DFT results

optB88-vdW predicts that a neutral barium vacancy (site 1 of 2) in Ba3As2P (P-62m) (36-atom cell) (remark: doubtful: the moment doesn't fit the electron count, so bands are partly filled on this k-mesh) has a net spin moment of the cell of 1.645 μB and a largest spin moment on one atom of 0.259 μB.
SevenNet-0 (machine-learned potential) gives a cadmium-on-indium substitution (next to 8 In and 4 Y) in YScIn6 (P4/mmm) (1 in 24) a substitution energy of 0.1 eV.
HSEsol predicts that Y3CuAg2 (P4/mmm) has a volume of 22 Å³ per atom.
LDA+U predicts that a neutral Ba vacancy (23-fold site) in Ba3MnGe2O8 (P-3m1) (28-atom cell) has a net spin moment of the cell of 8 μB and a largest spin moment on one atom of 4.128 μB.
MS0 gives a neutral lanthanum vacancy (6-fold site) in La8Ir3RhAu3 (R-3m) (30-atom cell) a density of states within about 0.4 eV of the Fermi level of 0.572 states/eV per atom.
Experimentally, bulk NbNi2Al (Heusler, Fm-3m) has a band gap of 0 eV (a metal, no gap). r2SCAN gives the NbNi2Al(11-20) surface (P6_3/mmc) (10.0 Å film) a calculated band gap of 0.0 eV.
PBEsol predicts that the ScPt4Al3(11-20) surface (R-3m) (8.6 Å film) has a work function of 4.7 eV.
MS1 gives the Pt2B(010) surface (Fddd) (6.4 Å film) (remark: doubtful) a density of states within about 0.2 eV of the Fermi level of 0.427 states/eV per atom.
HSE06 predicts that a two-dimensional (2D) nanosheet of In2SiS3 (P-1) (1 layer) has a calculated smallest direct gap of 3.016 eV and a hole mass (harmonic mean over directions) of 1.923 m_e.
HSE06 predicts that the Ir2PdSi2(100) surface (P4/mbm) (7.0 Å film) has a density of states within about 0.2 eV of the Fermi level of 0.354 states/eV per atom.
r²SCAN+D3(BJ) gives a two-dimensional (2D) nanosheet of SiSe (Cmc2_1) (1 layer) a mean distance to the nearest neighbour of 2.296 Å, a height between the outermost atoms of 4.226 Å, a lattice constant a of 3.494 Å and a lattice constant b of 3.967 Å.
HISS predicts that an iridium-on-copper substitution in CuC2N3 (Cmcm) (16.7% Ir) (remark: doubtful) has a calculated widest gap near the Fermi level of 1.844 eV.